First-principles data

A Ga atom (bonded to 5 O; 2.70 Å from the defect) at interstitial H (charge +1; as a hydroxyl; nearest metals In at 2.7 Å, Ga at 2.7 Å, In at 2.7 Å, In at 2.8 Å and In at 2.9 Å) in amorphous InGaZnO_x (In/Ga/Zn molar ratio 4/1/1) was studied in r2SCAN (remark: not checked against measurements; a learned potential made the glass; without the cell's charged background, about 0.2 eV higher per unit of positive charge; with the core hole its sign may differ), where its initial-state Ga 1s binding energy relative to the average for gallium in the defect-free film equals 0.00 eV and its initial-state Ga 1s core-level shift (CLS) from the same atom's binding energy in the pristine structure equals 0.12 eV.
Within HSE06 on r²SCAN geometries, an O atom (bonded to 2 In and 2 Ga; 3.18 Å from the defect) at an O vacancy holding one H (charge +1; as H on metal; the missing O was bonded to 1 In and 3 Ga; nearest metals Ga at 2.1 Å, Ga at 2.1 Å, In at 2.2 Å, Ga at 2.4 Å and Ga at 3.2 Å) in amorphous In-Ga-O with In:Ga = 1:2 (remark: such values missed their lab check; a learned potential made the glass) is found to have a C_Q(¹⁷O) of 2.74 MHz.
Within ωB97M-V//ωB97X-D3(BJ), the polar dissociation of an isolated WSF4 molecule to WF4⁺ and S⁻ by electron impact (remark: not checked against measurements; unsure, as CCSD(T) disagrees) is found to have a thermochemical onset at 0 K of 11.56 eV.
Within PBE0-D3(BJ)//ωB97X-D3(BJ), the gas-phase dissociative ionization e⁻ + InMe(OiPr) → InMe + OiPr⁺ (rearranged) + 2 e⁻ (remark: not checked against measurements) is found to have a thermochemical onset at 0 K of 7.52 eV.
Within PBEsol, a 2-atom tin cluster supported on hydroxylated α-Al2O3(0001) bearing 15.3 bridging OH per square nanometre (lowest-energy isomer identified, without surface reaction) (remark: the same calculation in r2SCAN+rVV10 missed its lab check) is found to have a binding energy per atom relative to isolated adatoms (positive = bound) of 0.93 eV and a detachment energy of one atom to an isolated adatom of 1.87 eV.
The reaction Et2S → C4H9S* + H* (by C-H scission; Et2S = diethyl sulfide) on clean copper (111) surface (0.88 nm² slab cell, gas phase at 10 Pa) was studied in transition-state theory on rev-vdW-DF2//r²SCAN+rVV10 (remark: this method missed its lab check on sticking probabilities; assumes that the H is carried off), where its base-10 logarithm of the per-site net rate in s⁻¹ at 150 °C, assuming no competing reactions equals -4.1, its base-10 logarithm of the per-site net rate in s⁻¹ at 250 °C, assuming no competing reactions equals -3.3, its base-10 logarithm of the per-site net rate in s⁻¹ at 350 °C, assuming no competing reactions equals -2.7 and its base-10 logarithm of the per-site net rate in s⁻¹ at 450 °C, assuming no competing reactions equals -2.2.
Within rev-vdW-DF2, an ordered monolayer of the aminosilane C14H16F17NSi (O-H* + R-SiMe2(NMe2) → O-SiMe2R* + HNMe2, R = 1H,1H,2H,2H-perfluorodecyl) on (0001)-oriented alpha-quartz SiO2 substrate with 9.7 geminal surface hydroxyls per nm² (surface density 3.25 molecules per nm², 2 in each cell) (remark: this kind of calculation missed its lab check) is found to have a SAM thickness (uncoated surface's top atom to molecules' top atom, H atoms excluded) of 15.8 Å.
Cu_i (within the layer) in free-standing single-layer InSe was studied in HSE06 (remark: depends on the cell's size; the same atoms are lower as another defect; a charge is only barely stable; such values missed their lab check), where its transition level ε(−/0) measured from the VBM equals 2.19 eV, its transition level ε(−/0) measured down from the CBM equals 0.08 eV and its Fermi-level position of the 0/-1 charge-state transition, with the vacuum level as zero equals -4.25 eV.
The reaction [CHO2]* + Ru(EtCp)2 → EtCp* + [CHO2]Ru(EtCp) (Ru(EtCp)2 = bis(ethylcyclopentadienyl)ruthenium) at a full inhibitor layer of HCOOH (bound by HCOOH + NH2* → CHO2* + NH3; 4.3 per nm²), less one molecule per cell, on a-Si3N4 surface bearing 4.3 NH2 groups and 4.3 NH groups per nm² (1.16 nm² periodic slab model) was studied in optB88-vdW//r²SCAN+rVV10 (remark: not checked against measurements; its edge-sharing tetrahedra may be unusually reactive; one patch of a glass that a learned potential made; the slab has a lower form), where its reaction energy before product desorption, relative to the separated reactants equals 1.78 eV and its overall reaction energy, separated reactants to separated products equals 2.48 eV.
adsorbed HCl on a bare monoclinic HfO2 (001) surface (coverage 0.95 per nm², reacted: split into Cl (on Hf) and H (on O), 1 Cl-H bond opened) was studied in HSE06-D3//r²SCAN+rVV10 (remark: not checked against measurements; the surface is metastable, as it has a lower form), where its energy change on reactive adsorption of the gas-phase molecule (negative if exothermic) equals -3.17 eV.
Within r2SCAN, the I3 (T2) stacking fault on (0001) in Be in P63/mmc (remark: rough) is found to have a dilatation normal to the fault plane of 0.05 Å.
Cl adatom overlayer on Co/Si-terminated CoSi(100) (periodic surface cell of 1.17 square nanometres) was studied in rev-vdW-DF2 (remark: the surface itself rearranges; at best metastable in rev-vdW-DF2; lies above a mixture of thinner and denser layers in rev-vdW-DF2; may be far too high, as forms that rebuild the surface were set aside), where its work function at a coverage of 11.9 per nm² equals 5.72 eV and its average Bader charge per adsorbate at a coverage of 11.9 nm⁻² equals -0.60 e.
Trimethylaluminium adsorbed on a full inhibitor layer of acetic acid (bound by AcOH → C2H3O2* + ½ H2; 7.6 per nm²) on bare Ru(0001) (1.57 nm² cell, gas at 10 Pa) was studied in transition-state theory on r²SCAN+rVV10 (remark: not checked against measurements; the inhibitors move aside, over an unknown barrier; with estimated vibrations), where its base-10 logarithm of the equilibrium fractional coverage of the intact adsorbate at 250 °C, without reactions equals -5.8.
an isolated pair of neutral F and Mg atoms (lowest electronic state found, spin-unrestricted) was studied in scalar-relativistic r²SCAN (remark: the basis may hold a barely bound electron too tightly), where its S² expectation value at an internuclear distance of 0.125 Å equals 0.76.
Gallium vacancies in zincblende gallium arsenide (charge state -3, free-carrier scattering neglected, defect concentration 1 × 10²⁰ cm⁻³) was studied in PBEsol (partly with r²SCAN force constants) + T-matrix and Boltzmann transport (remark: the same calculation in r2SCAN missed its lab check on dopants that give free carriers; the defect's scattering is probably a little low; the change in the bonds probably reaches beyond the atoms calculated; from a small supercell, whose images affect the defect strongly; a lower structure may have been missed; this charge state may not be the stable one), where its thermal conductivity (lattice part, 200 K) equals 20.7 W/mK, its thermal conductivity (lattice part, 400 K) equals 12.7 W/mK and its thermal conductivity (lattice part, 600 K) equals 9.30 W/mK.
Within r²SCAN+rVV10, initially bare monoclinic ZrO2(-111), after adsorbing 5.3 HBr per nm² (1.33 nm² cell) (remark: a rebuilt layer, which a real surface needn't reach) is found to have a total number of ruptured back bonds in the cell of 4.
Within r²SCAN-D4/SMD//B3LYP-D4, the aqueous cleavage of the Si-O bond of SiF2-O in the ring SiF2O(SiH2O) (a cluster model of strained SiO2) by water (associative mechanism in pure water, 3 extra explicit H2O, alternative to the lowest-energy path found) (remark: this method missed its lab check; rough, as a constrained structure stands in for a saddle) is found to have a ΔG‡(25 °C, largest rise from reactants or any earlier minimum) of 27.7 kJ/mol.
Within LAK on r²SCAN geometries, an O atom (bonded to 2 In and 1 Zn; 2.46 Å from the defect) at an O vacancy holding one H (charge -1; as H on metal; the missing O was bonded to 2 In and 2 Ga; nearest metals Ga at 2.1 Å, In at 2.4 Å, Ga at 2.4 Å, In at 2.8 Å and In at 3.2 Å) in amorphous InGaZnO4 (cooled at 270 K/ps) (remark: such values missed their lab check; a learned potential made the glass; it may ionize in a larger cell; metals trap two of the electrons, and in HSE06 such forms are almost never as stable as charge +1; includes a lasting rearrangement of the glass) is found to have a C_Q(¹⁷O) of 4.22 MHz.
An O atom (bonded to 4 Zn; 3.29 Å from the defect) at an O vacancy holding one H (charge -1; as H on metal; the missing O was bonded to 2 Ga and 2 Zn; nearest metals Zn at 1.9 Å, Ga at 2.1 Å, Ga at 2.1 Å, Zn at 2.2 Å and Zn at 3.2 Å) in amorphous Ga-Zn-O with Ga:Zn = 1:1 was studied in r2SCAN (remark: such values missed their lab check; a learned potential made the glass; metals trap two of the electrons, and in HSE06 such forms are almost never as stable as charge +1), where its C_Q(¹⁷O) equals -1.52 MHz and its asymmetry η_Q of the quadrupole coupling tensor equals 0.41.
Within ωB97M-V//ωB97X-D3(BJ), the gas-phase dissociation WFCl5 → WCl5 + F (remark: not checked against measurements) is found to have a bond strength (BDE, 0 K) of 3.58 eV.
An O atom (bonded to 3 Ga; 2.38 Å from the defect) at interstitial H (charge -1; as H on metal; nearest metals Ga at 1.5 Å, Ga at 2.8 Å, Ga at 3.1 Å, Ga at 3.3 Å and In at 3.4 Å) in amorphous In-Ga-O with In:Ga = 1:5 was studied in LAK on r²SCAN geometries (remark: such values missed their lab check; a learned potential made the glass; usually not the lowest form at this charge), where its C_Q(¹⁷O) equals 5.81 MHz.
Within ωB97X-D3(BJ), gaseous MoCl6⁺ (doublet, rearranged, cation of: molybdenum hexachloride) is found to have a ZPE of 0.229 eV, a smallest harmonic wavenumber of 46 cm-1 and a highest normal-mode frequency (harmonic) of 586 cm-1.
vacancy-compensated Mn-doped Pca2₁ HfO2, Mn on 9.38% of cation sites and vacancies on 4.69% of O sites (stress-free boundary conditions, one quasirandom Hf29Mn3O61 simulation cell, whole-cell polarization switching that swaps polar and spacer layers) was studied in r²SCAN+rVV10 (remark: the polar phase is strongly distorted), where its mean displacement of the anion sublattice relative to the cation sublattice equals 0.423 Å and its path-averaged effective charge of an anion equals -1.96 e.
cod adsorbed on Rh(211) (cod: 1,5-cyclooctadiene) was studied in rev-vdW-DF2 (remark: this method missed its lab check), where its E_ads (negative if bound) equals -2.73 eV and its formation energy ΔE_f with respect to gaseous CH4 and H2 equals 5.46 eV.
the second transition state in the aqueous cleavage of the Si-Cl bond of Si(OSiH3)(OH)2-Cl (a cluster model of SiO2 with leftover Cl) by water (helped by HF) (3 further explicit waters, etchant at 1 mol/L, associative path; at this point: Si-Cl breaks and H transfer) was studied in B3LYP-D4/C-PCM, where its Si–Cl(leaving group) distance equals 2.622 Å and its modulus of the imaginary frequency ω_i equals 80 cm-1.
Within PBE0-D3(BJ), gaseous [B(CF3)3]2 (remark: a species has a lower, rearranged form) is found to have an interatomic distance between the central boron atom and the carbon atom of the ligand of 1.607 Å, an IAO atomic charge at the B center of 0.28 e, an atoms-in-molecules (AIM) charge of the central B atom of 1.97 e and a separation of the two central atoms of 4.346 Å.
The reaction Mo(CO)6 → Mo(CO)5* + CO* on clean molybdenum (110) surface (1.12 nm² periodic slab model) was studied in RPBE//r²SCAN+rVV10 (remark: r2SCAN+rVV10 missed its lab check on barriers; a higher saddle may lie on the way), where its transition-state energy relative to the separated reactants equals -1.96 eV.
hydrolysis of SiF3–OSi(OH)2F (a cluster mimicking SiO2) at the Si–O bond promoted by H3PO4(aq) (with 3 extra explicit water molecules and 1 M etchant, via an associative route) was studied in LC-ωPBE-D3(BJ)/SMD//B3LYP-D4 (remark: this method missed its lab check; rough, as its top isn't a saddle), where its ΔG‡(25 °C, largest rise from reactants or any earlier minimum) equals 38.6 kJ/mol and its log10 of the Eyring rate constant per bond (s⁻¹) at 25 °C and 1 M etchant equals 6.0.
Within RPBE, off-center Cl_Ni in Al3 Ni5 in Cmmm (the Ni 4h position (a < b)) (remark: not checked against measurements) is found to have a relative formation energy of Cl (most stable site = 0) under extreme Ni-rich conditions, at which a native defect forms at no energy cost of 0.67 eV, a relative formation energy of Cl (most stable site = 0) under extreme Al-rich conditions, at which a native defect forms at no energy cost of 0.14 eV and a ΔE_f relative to the most stable Cl site (midpoint chemical potentials) of 0.24 eV.
w-AlN:In with In at 8.33% of cation sites, located in every other (0001) cation plane (fully relaxed Al44In4N48 supercell) was studied in r²SCAN+rVV10 (remark: this method missed its lab check), where its ε∞ (E ⊥ c) equals 4.38 and its electronic contribution-only relative permittivity ε_∞,33, 3 ∥ c equals 4.58.
O at an interstitial site in amorphous In-Ga-Zn oxide (In:Ga:Zn = 5:1:6 at. ratio) (at a site where it rests at charge 0 as a peroxide ion, with O bonded to In at 2.24 Å, In at 2.31 Å, Zn at 2.42 Å, and O bonded to In at 2.20 Å, In at 2.31 Å, In at 2.35 Å, Fermi level at the conduction band minimum, against ½O2) was studied in r2SCAN (remark: a learned potential made the glass; not checked against measurements, and a related check on crystals missed; one site in one model), where its formation energy in charge state 0 equals 0.08 eV and its formation energy in charge state -2 equals -0.97 eV.
the reaction Ir(CH2CHCH2)2* → Ir(CH2CHCH2)(CH2CHCH)* + H* on Si-terminated IrSi(011) (axes b < a < c) was studied in RPBE//rev-vdW-DF2 (remark: this method puts whole depositions too far uphill), where its ΔE_rxn (species adsorbed separately) equals 0.03 eV.